Simulation summary

Within HSE06-D3//r2SCAN+rVV10, trisilylamine adsorbed on Si(111), with one H on each top Si atom (coverage 0.87 per nm², intact) (remark: not checked against measurements) is found to have an adsorption energy (negative if bound) of -0.54 eV. Within ωB97M-V//r2SCAN+rVV10, NiCp2 adsorbed on hydroxylated α-Al2O3(0001), with 15.3 bridging OH per nm² (coverage 0.73 per nm², intact) (remark: not checked against measurements) is found to have an adsorption energy (negative if bound) of -0.81 eV. Within HSE06-D3//r2SCAN+rVV10, bis(N,N'-diisopropylacetamidinato)iron adsorbed on α-cristobalite SiO2(101) with 4.9 single silanols per nm² (coverage 0.61 per nm², intact) (remark: the same calculation in r2SCAN+rVV10 missed its lab check) is found to have an adsorption energy (negative if bound) of -1.32 eV. Within rev-vdW-DF2//r2SCAN+rVV10, Si(nPr)Cl3 adsorbed on amorphous HfO2 with 6.7 OH per nm² (coverage 0.84 per nm², intact) (remark: not checked against measurements; one small patch, and a learned potential made the glass; at best metastable, as a reacted form is lower in r2SCAN+rVV10) is found to have an adsorption energy (negative if bound) of -0.81 eV.